Simulation summary

DFT-PBE run on PdAg2 (space group Immm), (001) surface, 17.3 Å film finished: E_surf = 0.99 J/m^2
DFT-PBE run on rhombohedral AuAg(10-11) (space group R-3m), thickness t = 10.1 Å finished: E_surf = 0.84 J/m^2